DFT results

RbAuPaTe3 [Cmcm] by r2SCAN+rVV10 → energy above the convex hull 0.0 meV atom⁻¹, atomization energy per atom 4.14 eV per atom, ρ_calc 7.35 g/cc, formation energy per atom including spin-orbit coupling -0.961 eV per atom
Mg8Pd2Si [C2/m] by r2SCAN meta-GGA → average QTAIM charge of Mg 1.44 e, average QTAIM charge of Pd -4.15 e, average QTAIM charge of Si -3.19 e
IrGa4Al [I4/mcm] by r2SCAN meta-GGA → density of states at the Fermi level with spin-orbit coupling 0.39 per eV per atom
CuAuZnAl [F-43m] by r2SCAN meta-GGA → Al 3p orbital occupancy per atom 3.0, occupied Al 3p band centre relative to E_F -4.46 eV
Ba4Bi3 [I-43d] by r2SCAN+rVV10 → mean Bader atomic volume of barium 31.3 Å³, mean Bader atomic volume of bismuth 57.3 Å³
BiSnS2Cl [C2/m] by r2SCAN+rVV10 shifted to the HSE06 gap → n at 589 nm along the indicatrix axis 32° from the crystallographic c axis 3.39, n_b(589 nm) 3.79, index of refraction at 589 nm along a principal axis tilted 30° from a 4.34
HfSiSe [P4/nmm] by r2SCAN meta-GGA → bulk modulus K 50 GPa
NaHCl2 [R-3m] by HSE06 hybrid DFT → calculated minimum direct energy gap 6.81 eV, calculated SOC-corrected band gap 6.79 eV
Ca2Ag3InAl4 [P-4m2] by r2SCAN meta-GGA → mean Bader atomic volume of calcium 15.0 Å³, mean Bader atomic volume of silver 30.9 Å³, mean Bader atomic volume of indium 28.1 Å³, mean Bader atomic volume of aluminum 15.5 Å³
Co2Te2BrCl [Pmm2] by r2SCAN+rVV10 → largest sphere-integrated spin magnetic moment 0.51 μ_B
Cs2Ni3F8 [C2/m] by r2SCAN+U → DOS effective mass m_d* of the conduction band 19 m₀, 300 K effective density of conduction-band states N_C 2e+21 per cm³, gap to the next-higher conduction band in the same spin channel 0.00 eV, energy separation to the opposite-spin conduction band minimum 0.12 eV, hole eff. mass 39 m₀, m_dh* 14 m₀
TlTmS2 [R-3m] by r2SCAN+rVV10 → average QTAIM charge of Tl 0.62 e, average QTAIM charge of Tm 1.97 e, average QTAIM charge of S -1.29 e
C14H10Br2HgN4S2 [C2/c] by r2SCAN+rVV10 → H 1s orbital occupancy per atom 0.7, centre of gravity of the occupied H 1s states with respect to the top of the valence band -6.19 eV, S 3p orbital occupancy per atom 3.9, centre of gravity of the occupied S 3p states with respect to the top of the valence band -3.12 eV, Br 4p orbital occupancy per atom 5.6, centre of gravity of the occupied Br 4p states with respect to the top of the valence band -1.16 eV
BaMn3Fe3O11 [Cmcm] by r2SCAN+U → energy separation between the spin-up and spin-down valence band maxima 1.02 eV, energy of the other spin channel's band edge above the conduction band minimum 0.51 eV
Ir2AgZn9 [P4/mmm] by r2SCAN meta-GGA → real relative permittivity (n² − k²) at 633 nm -11, imaginary relative permittivity (2nk) at 633 nm 15
Pd3Cu2Al [Cmmm] by r2SCAN meta-GGA → ε_2 at 3 eV excluding the intraband (Drude) term 9.5, ε_2 at 5 eV excluding the intraband (Drude) term 4.7